{"formula": "reaction Ti(C2H5)CpCl2* → Ti(C2H4)CpCl2* + H* on Al-terminated γ-TiAl(110)", "xc": "harmonic transition-state theory on RPBE//rev-vdW-DF2", "remark": "may include the slab's own magnetism; the barrier may be too low, as DFT didn't follow the whole path; the barrier may be far too high, as the path may not begin at the reactant's lowest pose", "log10 of the forward rate constant in s⁻¹ (200 °C)": 3.3, "log10 of the forward rate constant in s⁻¹ (300 °C)": 4.9, "log10 of the forward rate constant in s⁻¹ (400 °C)": 6.0, "log10 of the backward rate constant in s⁻¹ (300 °C, per site at unit coverages)": 6.8}
{"formula": "CHCHCHCHCHO* dissociation to CHCHCCHCHO* + H* at the (0001) surface of ruthenium", "xc": "harmonic transition-state theory on r²SCAN+rVV10//rev-vdW-DF2", "remark": "the same calculation in rev-vdW-DF2 missed its lab check on barriers", "log10 of the forward rate constant in s⁻¹ (200 °C)": 12.3, "log10 of the forward rate constant in s⁻¹ (300 °C)": 12.5, "log10 of the forward rate constant in s⁻¹ (400 °C)": 12.6, "log10 of the backward rate constant in s⁻¹ (300 °C, per site at unit coverages)": 8.2}
{"formula": "IrCl(CO)2_ad → Ir(CO)2_ad + Cl_ad on IrSi (011) (Si-terminated, axes b < a < c)", "xc": "harmonic transition-state theory on optB88-vdW//rev-vdW-DF2", "remark": "the same calculation in rev-vdW-DF2 missed its lab check on barriers", "log10 of the forward rate constant in s⁻¹ (200 °C)": 6.0, "log10 of the forward rate constant in s⁻¹ (300 °C)": 7.2, "log10 of the forward rate constant in s⁻¹ (400 °C)": 8.0, "log10 of the backward rate constant in s⁻¹ (300 °C, per site at unit coverages)": 0.5}
{"formula": "the reaction MoO2(acac)2* → MoO(acac)2* + O* on Mo(110) precovered with 9.1 H per nm²", "case": "1.75 nm² cell, acac: acetylacetonate", "xc": "harmonic transition-state theory on rev-vdW-DF2", "remark": "this method missed its lab check on clean surfaces' barriers; the barrier may be too high, as the path starts above the reactants' lowest state; only an estimate, as no saddle converged; may be too fast, as any rise to the separated fragments isn't counted", "log10 of the forward rate constant in s⁻¹ (200 °C)": 6.1, "log10 of the forward rate constant in s⁻¹ (300 °C)": 7.3, "log10 of the forward rate constant in s⁻¹ (400 °C)": 8.1, "log10 of the reaction probability per collision from the gas (300 °C, if the layer doesn't block it)": 0.0}
{"formula": "SiH2CH3(ads) → SiHCH3(ads) + H(ads) on Si-terminated C54-phase TiSi2(111)", "xc": "harmonic transition-state theory on optB88-vdW//rev-vdW-DF2", "remark": "the same calculation in rev-vdW-DF2 missed its lab check on barriers", "log10 of the forward rate constant in s⁻¹ (200 °C)": 9.1, "log10 of the forward rate constant in s⁻¹ (300 °C)": 9.6, "log10 of the forward rate constant in s⁻¹ (400 °C)": 10.0, "log10 of the backward rate constant in s⁻¹ (300 °C, per site at unit coverages)": 8.2}
{"formula": "Rh(CH2CHCH2)3* + H* → Rh(CH2CHCH2)2* + CH3CHCH2* over Rh(111) at an H precoverage of 12.7 per nm²", "case": "simulation cell of 1.57 nm² in the surface plane", "xc": "harmonic transition-state theory on rev-vdW-DF2", "remark": "this method missed its lab check on clean surfaces' barriers; the path may rise further; only an estimate, as no saddle converged; may be too fast, as any rise to the separated fragments isn't counted", "log10 of the forward rate constant in s⁻¹ (200 °C, per site at unit coverages)": 7.2, "log10 of the forward rate constant in s⁻¹ (300 °C, per site at unit coverages)": 8.0, "log10 of the forward rate constant in s⁻¹ (400 °C, per site at unit coverages)": 8.6}
{"formula": "the reaction CH3N(C)CH2CH(CH3)O* + O* → CH3N(C)CH2CH(CH2)O* + OH* on Ni(111)", "xc": "harmonic transition-state theory on optB88-vdW//rev-vdW-DF2", "remark": "the same calculation in rev-vdW-DF2 missed its lab check on barriers", "log10 of the forward rate constant in s⁻¹ (200 °C, per site at unit coverages)": -6.5, "log10 of the forward rate constant in s⁻¹ (300 °C, per site at unit coverages)": -3.1, "log10 of the forward rate constant in s⁻¹ (400 °C, per site at unit coverages)": -0.7, "log10 of the backward rate constant in s⁻¹ (300 °C, per site at unit coverages)": 3.7}
{"formula": "surface decomposition of CH3I* to CH3* + I* on the Si termination of tetragonal-phase WSi2(112)", "xc": "harmonic transition-state theory on RPBE//rev-vdW-DF2", "log10 of the forward rate constant in s⁻¹ (200 °C)": 6.9, "log10 of the forward rate constant in s⁻¹ (300 °C)": 7.7, "log10 of the forward rate constant in s⁻¹ (400 °C)": 8.4, "log10 of the backward rate constant in s⁻¹ (300 °C, per site at unit coverages)": -10.9, "log10 of the reaction probability per collision from the gas (300 °C)": -7.4}